Calculated properties

bare W(110) versus amorphous SiO2 with 4.1 OH per nm², initial uptake of dichlorobis(cyclopentadienyl)hafnium with no inhibitor, precursor at 10 Pa by transition-state theory on optB88-vdW//r²SCAN+rVV10 (no better than guessing on published processes) (remark: r2SCAN+rVV10 missed its lab check on sticking probabilities; first steps on ideal surfaces, not a film's selectivity; one patch of a glass that a learned potential made; the reference surface relaxed to a lower form; the slab has a lower form; this approach missed its lab check on selectivity; uptake on SiO2 may be too low; uptake on W(110) may be too high) → log10 of the uptake rate ratio of W(110) to SiO$_2$ at 250 °C 2.2, log10 of the uptake rate ratio of W(110) to SiO$_2$ at 350 °C 3.0